DFT results

monoclinic TaRu2Te6 (#12); r2SCAN+rVV10; nearest-neighbour Ru–Te distance: 2.57 Å; nearest-neighbour Ta–Te distance: 2.78 Å
monoclinic Co2VSe4 (#12); r2SCAN; nearest-neighbour Co–Se distance: 2.38 Å; nearest-neighbour V–Se distance: 2.54 Å
monoclinic C10H14O5 (#9); r2SCAN+rVV10; nearest-neighbour C–H distance: 1.09 Å; nearest-neighbour C–O distance: 1.21 Å
orthorhombic La2Pd2Cu (#71); r2SCAN; nearest-neighbour Pd–Cu distance: 2.70 Å; nearest-neighbour La–Pd distance: 2.98 Å
monoclinic CeMg4N4 (#12); r2SCAN; nearest-neighbour Mg–N distance: 2.08 Å; nearest-neighbour Ce–N distance: 2.36 Å
NiPtHfO6 (P42nm); r2SCAN+U; nearest-neighbour Pt–O distance: 1.92 Å; nearest-neighbour Ni–O distance: 1.99 Å; nearest-neighbour Hf–O distance: 2.05 Å
tetragonal Ba2SrTe2 (#127); r2SCAN+rVV10; nearest-neighbour Sr–Te distance: 3.44 Å; nearest-neighbour Ba–Te distance: 3.46 Å
orthorhombic CaPdGa2Ge (#44); r2SCAN; nearest-neighbour Ga–Ge distance: 2.47 Å; nearest-neighbour Pd–Ga distance: 2.54 Å; nearest-neighbour Ca–Ge distance: 3.18 Å